DFT results

When the (2 0 1) facet of Ca2CdO4Sr (Cmmm, orthorhombic) (sites: 1) is calculated with the study of adsorption in the RPA (on RPBE's orbitals and r2SCAN's structures), the E_ads(F) from the RPA is 0.84 eV.
When the (10-10) facet of Al3CTa5 (P63/mcm, hexagonal) (sites: 1) is calculated with RPA, on RPBE's structures, the E_ads(F) from the RPA is -1.47 eV.
We ran the study of adsorption in the RPA (on RPBE's orbitals and r2SCAN's structures) on the (1 0 0) facet of BiHfRh (F-43m, cubic) (sites: 1) and found that its E_ads(F) from the RPA is -1.98 eV.
We ran RPA, on RPBE's structures on the (0 0 1) facet of C4Ta5 (I4/m, tetragonal) (sites: 1) and found that its E_ads(F) from the RPA is -1.47 eV.
We ran RPA, on RPBE's structures on the (1 1 1) facet of AgCu4Dy (F-43m, cubic) (sites: 1) and found that its E_ads(F) from the RPA is -1.91 eV.